First-principles data

Al3Ir [Cmcm] by MS-B86bl => electronic density of states near the Fermi level (within about 0.2 eV) 0.209 states/eV per atom
Y3AsS2 [Immm], neutral S interstitial, 30-atom cell by DFT-LDA => electronic density of states near the Fermi level (within about 0.4 eV) 0.326 states/eV per atom